crystal, space group, system, functional, calculated E_gap [eV]
Ba2HfS2Se2, I4/mmm, "(100) surface, 4.9 Å film", HSE06 hybrid DFT, 2.65
Ti₃Ru₂Pt(1 0 1) slab, P4/mmm, 8.8 Å thin film, DFT (PBEsol), 0.00
LaNiRuGe₂(1 0 0) slab, I4̄m2, 12.2 Å thin film, DFT-LDA, 0.00
ordered W₀.₆₂₅Mo₀.₃₇₅(1 1 0) slab, P4/mmm, 4.4 Å thin film, HSE06 hybrid DFT, 0.00